Simulation summary

DFT-r2SCAN run on Pu2H2TeSe (space group P-3m1) finished: electrons per atom (filled shells, Pu 6d) = 2.2, electrons per atom (filled shells, Pu 5f) = 5.3, band centre from the Fermi level (filled shells, Pu 5f) = -1.26 eV, electrons per atom (filled shells, H 1s) = 1.0, band centre from the Fermi level (filled shells, H 1s) = -3.84 eV, electrons per atom (filled shells, Te 5s) = 1.5